DFT results

the elementary step HF* → F* + H* over the Si-terminated (210) surface of HfSi (cell axes b < c < a) was studied in rev-vdW-DF2, where its breaking F-H bond distance at the TS equals 1.14 Å, its ν$_{imag}$ of the transition state (magnitude, slab frozen) equals 669 cm^-1, its net Bader charge of the adsorbate at the transition state equals -0.36 e and its ZPE(TS) − ZPE(reactant state) equals -0.10 eV.